Simulation summary

A two-dimensional structure of LuNaAsCl was studied in PBE0@PBE, where its computed bandgap energy equals 2.04 eV.